Computed values

With r2SCAN with spin–orbit coupling, we obtain for LaCoGa2 in Cmmm a Co orbital moment for magnetization along [1 −2 0] of 0.094 μB.
With r2SCAN with spin–orbit coupling, we obtain for MnFeAs in P-62m a magnetic anisotropy energy density of 0.042 MJ/m³ and a magnetocrystalline anisotropy energy of 0.0056 meV per magnetic atom.
With r2SCAN, we obtain for SrIrV2O8 in P-3m1 a main component Vzz of the EFG tensor at Ir of 14.4 ×10²¹ V/m² and a ηQ(Ir) of 0.89.
Calculations on RbRuOsO6 in Imma with r2SCAN yield a main component Vzz of the EFG tensor at Os of 14.5 ×10²¹ V/m², a ηQ(Os) of 1, an Os quadrupolar coupling constant CQ (absolute value) of 301 MHz and a highest NQR transition frequency for Os of 174 MHz.
Calculations on Pb2(BO3)Br in P321 (at 300 K) with r2SCAN yield a 90% quantile of the κL-weighted phonon frequency distribution for a 100 nm grain size of 188 cm⁻¹.
Calculations on cadmium(0001) on alumina(100) (β-gallia structure) with r2SCAN+rVV10 yield an interfacial separation of 3.13 Å.
Calculations on InVF6 in R-3 with r2SCAN with spin–orbit coupling yield a magnetic anisotropy energy density of -0.21 MJ/m³ and a magnetocrystalline anisotropy energy of -0.14 meV per magnetic atom.
With r2SCAN+rVV10, we obtain for AgMg(110) on C(0001) (graphite structure) (remark: this method failed its lab check) a work of separation W_sep of 0.32 J/m2 and a Wad (capped at 2γ_metal) of 0.32 J/m2.
With r2SCAN, we obtain for Y8NiAu2 in C2/m a main component Vzz of the EFG tensor at Au of -21.8 ×10²¹ V/m² and a ηQ(Au) of 0.57.
Calculations on MgZrCr in P4/nmm with r2SCAN (remark: The state that began with all its spins parallel has lost its moments, and lies 290 meV per spin above this order in r2SCAN, which is far less than parallel spins do in the model. So its spins don't follow the model, and none of these values can be relied on) yield a maximum spin wave speed c_max of 160 km s⁻¹.
Calculations on ScZrPt4Si2 in Amm2 with r2SCAN yield a ηQ(Zr) of 0.22.
With r2SCAN+rVV10 with HSE06 band edges, we obtain for interstitial C in Sc2CF2 in P-3m1 (in the growth that favours it most) an E_f(q = +3, EF = E_VBM) of 0.07 eV and an E_f(q = +2, EF = E_VBM) of 0.73 eV.
Calculations on Hg2ReBr8 in C2/m with r2SCAN+rVV10 shifted to the HSE06 gap yield a computed optical absorption onset relative to Eg of 0.05 eV.
With r2SCAN, we obtain for LiPu2N3 in Immm a spontaneous magnetization of 1.09 T.
With r2SCAN with spin–orbit coupling, we obtain for Na3LiMn2O6 in C2/m a Mn orbital moment for magnetization along [0.30 0 1] of -0.014 μB and a m_orb(Mn) for M ∥ b of -0.013 μB.
With r2SCAN, we obtain for Au-197 Mossbauer data on Mg4Au2Ga5 in P2/m a QS(Au) of 2.43 mm/s, a main component Vzz of the EFG tensor at Au of 22.8 ×10²¹ V/m² and a ηQ(Au) of 0.19.